First-principles data

We ran ωB97M-V/SMD//B3LYP-D4 on the aqueous cleavage of the Sn-O bond of Sn(CH3)(OH)2-OSn(OH)2CH3 (a cluster model of a tin-oxo resist) by oxalic acid (3 added explicit waters, c(etchant) = 1 mol/L, via initial addition of the new group to the metal) (remark: this method missed its lab check; includes the metal's uptake of water; the metal may hold too few waters; forms with a further bridge, which can be much lower, were left out) and found that its electronic energy of the fourth transition state relative to the separated reactants (Sn-O breaks) is -117.6 kJ/mol and its electronic energy of the product complex relative to the separated reactants is -127.6 kJ/mol.

When aqueous Si–N cleavage of the SiF$_3$-NHSiH$_3$ cluster model of SiN_x with water as the reactant and H$_3$PO$_4$ as the promoter (3 additional explicit water molecules, 1 M etchant, associative mechanism) is calculated with ωB97M-V/SMD//B3LYP-D4 (remark: this method missed its lab check), the electronic energy of the fourth transition state relative to the separated reactants (H transfer) is -99.9 kJ/mol, the electronic energy of the fourth intermediate relative to the separated reactants (adduct) is -105.1 kJ/mol, the electronic energy of the fifth transition state relative to the separated reactants (Si-O breaks) is -66.3 kJ/mol, the electronic energy of the fifth intermediate relative to the separated reactants (adduct) is -84.3 kJ/mol and the electronic energy of the product complex relative to the separated reactants is -80.4 kJ/mol.

We ran ωB97M-V/SMD//B3LYP-D4 on the H$_2$O$_2$-induced oxidation in water of the Ge–Si linkage in a GeH(OH)$_2$–SiH$_3$ cluster representing SiGe (multistep oxidation in 1 M etchant with 3 extra explicit solvent waters) (remark: this method missed its lab check) and found that its electronic energy of the fourth transition state relative to the separated reactants (Si-O breaks and 3 H transfers) is 13.4 kJ/mol, its electronic energy of the fourth intermediate relative to the separated reactants (with the bond broken and nothing in its place) is -52.2 kJ/mol, its electronic energy of the fifth transition state relative to the separated reactants (Ge-O forms, O-O breaks and 3 H transfers) is 32.0 kJ/mol and its electronic energy of the product complex relative to the separated reactants is -500.1 kJ/mol.